According to optB86b-vdW on r2SCAN geometries, Ni on Ti's site in TiSi2 (Fddd) (rich limits set by the pure elements or spontaneous vacancies, ignoring other compounds) (remark: not checked against measurements) has a solution energy of Ni under Ti-rich conditions, relative to bulk Ni of 2.08 eV and a solution energy of Ni under Si-rich conditions, relative to bulk Ni of 0.43 eV.